DFT results

* bare Cu(111), reaction 2 PC6H6O3* → PC6H6O2* + PC6H5O3* + HO* at a full inhibitor layer of phenylphosphonic acid (bound by PhPO3H2 → PC6H6O3* + ½ H2; 4.7 per nm²), 1.48 nm² cell: r2SCAN+rVV10 d_TS(P–O) of the bond cleaved in the reaction 2.03 Å, lower limit of the transition-state imaginary frequency 147 cm-1, ZPE contribution to the barrier height -0.06 eV